Simulation summary

rhombohedral AlAsSZn (space group No. 160) was studied in GGA-PBEsol, where its conduction-band effective mass equals 0.16 mₑ.
orthorhombic Se2TeY2 (space group No. 71) was studied in GGA-PBEsol, where its conduction-band effective mass equals 0.35 mₑ.
tetragonal CdCl2FrI (space group No. 123) was studied in r²SCAN, where its conduction-band effective mass equals 0.21 mₑ.
tetragonal Ca2F7K3 (space group No. 139) was studied in GGA-PBEsol, where its conduction-band effective mass equals 0.57 mₑ.